formula & symmetry & system & theory & result \\
\hline
Cu$_{3}$ScY$_{2}$ & P4/mmm, no. 123 & - & HSE06 hybrid DFT & density of states within about 0.4 eV of the Fermi level 0.545 states/eV per atom \\
C$_{2}$N$_{4}$Ti$_{5}$V & Cm, no. 8 & - & HISS & density of states within about 0.4 eV of the Fermi level 0.245 states/eV per atom \\
BBa$_{2}$Pd$_{6}$Sb & C2/m, no. 12 & neutral boron self-interstitial (B$_{i}$), 30-atom cell & DFT (PBEsol) & density of states within about 0.4 eV of the Fermi level 0.478 states/eV per atom \\
B20 AlPt & P2$_{1}$3, no. 198 & - & TM & density of states within about 0.4 eV of the Fermi level 0.243 states/eV per atom \\
Ge$_{2}$Si$_{8}$TaW$_{4}$ & I4/mmm, no. 139 & substitutional gallium on the germanium site (Ga$_{Ge}$), 12.5% Ga & r2SCAN meta-GGA & density of states within about 0.4 eV of the Fermi level 0.164 states/eV per atom \\
AuSbSn$_{2}$ & R-3m, no. 166 & - & r2SCAN meta-GGA & density of states within about 0.4 eV of the Fermi level 0.421 states/eV per atom \\
AlC$_{3}$Ta$_{4}$ MAX phase & - & substitutional tungsten on the tantalum site (W$_{Ta}$) (3-fold site), 12.5% W & HSE12 & density of states within about 0.4 eV of the Fermi level 0.264 states/eV per atom \\
AgMg$_{3}$Zn$_{8}$ & P3m1, no. 156 & - & HSEsol & density of states within about 0.4 eV of the Fermi level 0.198 states/eV per atom \\
Hf3Zr4N7 & C2/m & - & r2SCAN meta-GGA & density of states within about 0.4 eV of the Fermi level 0.314 states/eV per atom \\
Mg4AuZn3 & R-3m & - & DFT (PBEsol) & density of states within about 0.4 eV of the Fermi level 0.301 states/eV per atom \\
Co3CdN & Pm-3m & O substituting for N, 12.5% O & TASK & density of states within about 0.4 eV of the Fermi level 0.745 states/eV per atom; spin polarisation near the Fermi level -77.10 %; net spin moment of the cell 30.87 μB; largest spin moment on one atom 1.453 μB \\
Ti4WIn3 & P4/mmm & neutral W-on-Ti antisite (12-fold site), 32-atom cell & r2SCAN+SOC & density of states within about 0.4 eV of the Fermi level 0.715 states/eV per atom \\